compound  symmetry  case  theory  remark  result
KSrTlCl6 (potassium strontium thallium chloride)  P312  -  MACE-MPA-0 (machine-learned potential)  -  C44 6.18 GPa; Poisson's ratio (Hill) 0.330; polycrystalline longitudinal sound velocity 2.978 km/s; shear sound speed (polycrystalline) 1.500 km/s; θD from elastic constants 154.6 K
TaPt2Se2S3Te  Cm  -  DFT-LDA  doubtful: it includes the strain energy of another functional's geometry  formation enthalpy -0.55 eV atom⁻¹
CsLiZn2P2 (cesium lithium zinc phosphide)  P-3m1  -  PET-OMat-S (machine-learned potential)  -  bulk modulus K 39 GPa
HfSi2O6  Cm  -  DFT (PBEsol)  without LO-TO splitting  top zone-centre optical mode 883 1/cm
CaRh3SnGe (calcium rhodium tin germanide)  P-6m2  -  mBEEF  doubtful  density of electronic states g(E) within roughly 0.2 eV on either side of the Fermi level 0.320 states/eV per atom
TaCoIr2  I-4m2  -  r2SCAN+rVV10  doubtful: it includes the strain energy of another functional's geometry  formation enthalpy -0.38 eV atom⁻¹
Fe-Cd-Ag compound FeCd2Ag  P4/mmm  -  DFT (PBEsol)  -  volume 16.6 Å³/atom
NaAuF6 (sodium gold fluoride)  R-3  -  BEEF-vdW  -  formation enthalpy -1.50 eV atom⁻¹
Cr-Ga compound Cr4Ga  I4/m  -  MACE-MPA-0 (machine-learned potential)  -  volume 12.4 Å³/atom
In-Pd-Ni compound In2PdNi  P4/mmm  +2.25% [001]/[100] shear strain  hybrid DFT (HSE06)  -  lowest zone-center optical phonon frequency (negative if imaginary) 57.24 1/cm
YInS2 (yttrium indium sulfide)  P63/mmc  -  DFT (PBEsol)  -  static dielectric constant ε0 31.9
CuSiAsS  R3m  -  DFT (r2SCAN)  -  volume 19.0 Å³/atom
Ga2AlP2As  Imm2  +2% (010) biaxial strain  PET-OMAD-S (machine-learned potential)  -  volume 21.6 Å³/atom
InB3P2Sb2  P3m1  -  DFT (PBEsol)  -  bulk modulus K 96 GPa
GeBiSe3  R-3  on the lattice of SiBiSe3  HSE12  -  calculated smallest direct gap 1.159 eV
AlGa3GeO8  Cm  -  r2SCAN+rVV10  -  formation enthalpy -2.32 eV atom⁻¹
Nb-Pt compound NbPt  Amm2  +1% [001] uniaxial strain  SCAN+rVV10  -  volume 16.2 Å³/atom
La2AlSbTe6  Cm  -  r2SCAN+D3(BJ)  -  hole effective mass mh* harmonically averaged over directions 0.528 m_e
Nb-Ga compound Nb5Ga  P2/m  +1.5% [100] uniaxial strain  DFT (r2SCAN)  -  longest Nb bond length in the first coordination shell 3.424 Å
Ti3MgN2  P63/mmc  -  DFT (r2SCAN)  -  resistivity ρ at 300 K 47.4 uOhm cm
Cr4C5 (chromium carbide)  I4/m  -  MACE-MPA-0 (machine-learned potential)  without LO-TO splitting  top zone-centre optical mode 496 1/cm
Rb2NbSeCl5  I4mm  under an applied pressure of 4 GPa  DFT (PBEsol)  without LO-TO splitting  top zone-centre optical mode 356 1/cm
BeCdSe2 (beryllium cadmium selenide)  I-42d  -  DFT-LDA  -  volume 21.0 Å³/atom
MgCdTe2 (magnesium cadmium telluride)  Cm  -  r2SCAN0  -  calculated electronic band gap 3.34 eV
HfS  I41md  -3% biaxial strain in the (001) plane  hybrid DFT (HSE06)  -  energy relative to the unstrained structure 34.12 meV atom⁻¹; mean in-plane stress (negative in compression) -11.11 GPa
Ag4SiGeSe6  Cm  -  DFT (r2SCAN)  -  lowest zone-center optical phonon frequency (negative if imaginary) 14.38 1/cm
In3Zn2Sn  P4/mmm  -  DFT (PBEsol)  -  lowest zone-center optical phonon frequency (negative if imaginary) 19.17 1/cm
antiperovskite La3SnN  -  -  DFT (PBEsol)  -  volume 25.6 Å³/atom
Cd2ZrO4 (cadmium zirconium oxide)  Imma  lattice fixed to that of Mg2ZrO4  DFT (r2SCAN)  -  lowest zone-center optical phonon frequency (negative if imaginary) -72.12 1/cm; average electronic part of the relative permittivity 4.331; polarization-averaged long-wavelength refractive index 2.081
V-Ni-Bi compound VNi6Bi  P4/mmm  -1% (001) biaxial strain  SevenNet-0 (machine-learned potential)  -  volume 12.4 Å³/atom
ZrSiC2  P3m1  -  DFT (PBEsol)  doubtful  hole effective mass mh* harmonically averaged over directions 0.354 m_e
Sc2O (scandium oxide)  P-3m1  -  revTPSS  -  volume 15.6 Å³/atom